Computed values

Within r²SCAN, SrGaSiH in P3m1, trigonal ((10-10) biaxial strain, ε = -1.2%) is found to have an electron effective mass of 0.28 mₑ.

Sc6O6SeS2 in P-31m, trigonal was studied in LAK, where its theoretical band gap Eg equals 2.33 eV.

InAlTe2 in Cm, monoclinic was studied in GGA-PBEsol, where its formation energy per atom equals -0.31 eV atom⁻¹.

Within PBEsol+DMFT, Fe10CoPd in C2/m, monoclinic is found to have a largest screened d-shell local moment in the paramagnetic phase of 2.350 μB and a maximum short-time (τ = 0) d-shell moment of 2.644 μB.